Ni$_8$Y$_3$La (space group R3m) | DFT-r2SCAN | absorptive part of the interband relative permittivity at 0.5 eV: 69 | absorptive part of the interband relative permittivity at 0.75 eV: 65 | absorptive part of the interband relative permittivity at 1 eV: 64 | absorptive part of the interband relative permittivity at 1.25 eV: 41 | absorptive part of the interband relative permittivity at 1.5 eV: 31 | absorptive part of the interband relative permittivity at 2 eV: 26
27R-carborundum | r2SCAN shifted to the HSE06 gap | ordinary refractive index at 589 nm: 2.55 | refractive index at 589 nm for light polarized along c: 2.60 [experimental value: SiC (6H, P63mc): refractive index = 2.55 (in the basal plane, 300 K, infrared); SiC (α, P63mc): refractive index = 2.596 (along c, n_infinity, electronic long-wavelength limit)]
CaK$_2$Cl$_6$ (space group C2/m) | r2SCAN+rVV10 shifted to the HSE06 gap | RI (long-wavelength limit): 1.76 | high-frequency dielectric constant: 3.09 | refractive index at 589 nm: 1.82 | long-wavelength Δn: 0.483 | birefringence at 589 nm: 0.601 | optical absorption edge at 1 μm⁻¹ (direct transitions only): 4.06 eV
Tl$_2$Rb$_3$S$_4$ (space group C2/c) | r2SCAN+rVV10 | normalized first moment of the occupied S 3p projected density of states about E$_F$: -2.69 eV